According to r²SCAN+rVV10, InTeI in P2_1/c has a lowest optical phonon frequency ω_opt(Γ) of 25 1/cm and a wavenumber of the highest vibrational mode at the Brillouin zone center with TO–LO splitting of 199 1/cm.
According to RPBE against the same mixture, LiBePdBr5 in Pm (compare: mixture) has a RPBE reaction energy for formation from the competing phases of 14 meV atom⁻¹.